amorphous Sn–Si–Mg–O (23.1 at.% Sn, 7 at.% Si, 4.9 at.% Mg and 65 at.% O) by r2SCAN+rVV10 (remark: a learned potential made the glass) -> minimum thermal conductivity at 300 K (Cahill-Pohl model) 1.0 W/mK, Cahill-Pohl minimum thermal conductivity at high temperature 1.1 W/mK, longitudinal acoustic (LA) sound velocity vLA 5.37 km s⁻¹, shear-wave velocity VS 2.87 km s⁻¹
amorphous Ge2TeSe by r2SCAN+rVV10 (remark: a learned potential made the glass; its conductivities tend to be high) -> minimum thermal conductivity at 300 K (Cahill-Pohl model) 0.34 W/mK, Cahill-Pohl minimum thermal conductivity at high temperature 0.34 W/mK, longitudinal acoustic (LA) sound velocity vLA 2.70 km s⁻¹, shear-wave velocity VS 1.50 km s⁻¹
amorphous Nb65La18Bi12Si5 oxide by r2SCAN+rVV10 (remark: a learned potential made the glass) -> minimum thermal conductivity at 300 K (Cahill-Pohl model) 0.75 W/mK, Cahill-Pohl minimum thermal conductivity at high temperature 0.80 W/mK, longitudinal acoustic (LA) sound velocity vLA 4.10 km s⁻¹, shear-wave velocity VS 2.24 km s⁻¹
amorphous In35Zn25Ge21Sn19 oxide by r2SCAN+rVV10 (remark: a learned potential made the glass) -> minimum thermal conductivity at 300 K (Cahill-Pohl model) 0.92 W/mK, Cahill-Pohl minimum thermal conductivity at high temperature 1.0 W/mK, longitudinal acoustic (LA) sound velocity vLA 5.00 km s⁻¹, shear-wave velocity VS 2.56 km s⁻¹